Computed values

Task: estimate the r2SCAN+rVV10 result for the reaction Si(nBu)(OH)3 → C4H11O3Si* + H* (by O-H scission; Si(nBu)(OH)3 = butyltrihydroxysilane) on a-Al2O3 (7.2 OH/nm²) (supercell area of 1.11 nm²) (remark: crowded by its periodic images; one patch of a glass that a learned potential made; the slab has a lower form).
Answer: dTS(H–O) of the bond formed in the reaction 1.18 Å, dTS(O–Al) of the bond formed in the reaction 1.84 Å, dTS(O–H) of the bond cleaved in the reaction 1.24 Å and lower bound on the saddle-point imaginary frequency 585 cm-1

Task: estimate the r2SCAN+rVV10 result for the reaction HfCp(NMe2)3 → Hf(C5H5)(NMe2)2* + NMe2* (HfCp(NMe2)3 = (cyclopentadienyl)tris(dimethylamido)hafnium) at a full inhibitor layer of methanesulfonic acid (bound by MeSO3H → CH3SO3* + ½ H2; 5.4 per nm²), less one molecule per cell, on bare copper(111) (supercell area of 1.48 nm²) (remark: not checked against measurements; the inhibitors move aside, over an unknown barrier; the reference layer relaxed to a lower form).
Answer: ΔE_rxn (separated reactants → adsorbed products) 0.64 eV

Task: estimate the ωB97X-D3(BJ) result for gaseous C6H5Br (name: bromobenzene).
Answer: zero-point vibrational energy (ZPVE) 2.487 eV

Task: estimate the RPBE//r2SCAN+rVV10 result for the reaction Al* + 3 F* + 2 H(Me2amd)(g) → Al vacancy + AlF(Me2amd)2(g) + 2 HF(g) (Me2amd = N,N'-dimethylacetamidinate) at a top Al atom (originally bonded to 5 F) on α-AlF3 (11-20) (cell area 1.39 nm²) (remark: r2SCAN+rVV10 missed its lab check on which materials etch).
Answer: overall reaction energy per atom removed 2.77 eV

Task: estimate the r²SCAN result for a Zn atom (neighbours O at 2.03, 2.05, 2.06 and 2.09 Å; nearest metal In at 2.97 Å; 2.15 Å from the defect) at an O vacancy (charge +1; the missing O was bonded to 2 Ga and 1 Zn; nearest metals Ga at 1.6 Å, Zn at 2.2 Å, Ga at 2.7 Å, Zn at 2.9 Å and Ga at 3.4 Å) in amorphous In-Ga-Zn oxide (In:Ga:Zn = 2:1:2) (remark: a learned potential made the glass; this form is never the stable one in HSE06).
Answer: s-orbital spin population in the atom's PAW sphere 0.009 electrons, atomic p spin population (PAW sphere) 0.012 electrons and atomic d spin population ρd within the PAW radius 0.013 electrons

Q: What does DD-r2SCAN give for C on O's site in beta-Ga2O3 (space group C2/m) (on the O site with 3 Ga neighbours at a mean 1.91 Å, net spin 0 μB at charge +2 and 1 μB at charge +1, in a metastable form at charge +1) (remark: one charge is never the lowest (negative U); the host also self-traps holes; such values missed their lab check)?
A: The vertical optical emission energy, defect to valence band, charge +1 before capture is 1.96 eV and the E_abs for hole photoemission to the valence band from q = +2 (vertical) is 4.80 eV.

Q: What does r2SCAN-D4//ωB97X-D3(BJ) give for the gas-phase dissociative ionization e⁻ + MgMe → Mg + CH3⁺ + 2 e⁻ (remark: not checked against measurements)?
A: The thermochemical threshold at 0 K is 11.30 eV.

Task: estimate the HSE06 result for Ca-doped wurtzite Zn0.67Mg0.33O with Ca on 4.17% of cation sites (cell and ions relaxed to zero stress, one Zn30Mg16Ca2O48 SQS cell, single ferroelectric domain) (remark: not checked against measurements).
Answer: stress-form piezoelectric constant (e33) 1.40 C m⁻², stress-form piezoelectric constant (e31) -0.59 C m⁻², stress-form piezoelectric constant (e15) -0.42 C m⁻² and e31,f -1.35 C m⁻²

Q: What does B2GP-PLYP-D3(BJ)//ωB97X-D3(BJ) give for the gas-phase dissociative electron attachment e⁻ + ZrCp(NH2)3 → Zr(NH2)3⁻ + Cp (remark: not checked against measurements)?
A: The thermochemical threshold at 0 K is 4.08 eV.

Q: What does r2SCAN+rVV10 give for the reaction O-MoO2Cl* + H2O → O-MoO2(OH)* + HCl (co-reactant's ligand exchange; following O-H* + MoO2Cl2 → O-MoO2Cl* + HCl; the grafted Mo is bonded to two O of the surface) on hydroxylated m-HfO2(-111) (2.3 terminal OH nm⁻², 2.3 bridging OH nm⁻²) (surface supercell of 1.31 nm²) (remark: this method missed its lab check on barriers; a higher saddle may lie on the way; the barrier may be largely the molecule's release from another site)?
A: The activation energy from the adsorbed state is 1.77 eV, the apparent activation energy (TS relative to the separated reactants) is 0.30 eV and the reverse activation barrier measured from the adsorbed final state is 0.30 eV.

Q: What does optB88-vdW//rev-vdW-DF2 give for the reaction Al(CH3CH(CH2)CH3)3* + Ti(CH3)Cl3* → Al(CH3CH(CH2)CH3)3Cl* + Ti(CH3)Cl2* on Al-terminated γ-TiAl(110) (remark: this method puts whole depositions too far uphill)?
A: The energy of reaction with all species adsorbed separately is 0.11 eV.

Q: What does ωB97M-V//r2SCAN+rVV10 give for ZrCl4 adsorbed on amorphous Si3N4 with 4.3 NH2 and 4.3 NH per nm² (coverage 0.86 per nm², intact) (remark: not checked against measurements; one small patch, and a learned potential made the glass; the surface is metastable, as it has a lower form)?
A: The adsorption energy E_ads (negative = exothermic) is -2.28 eV.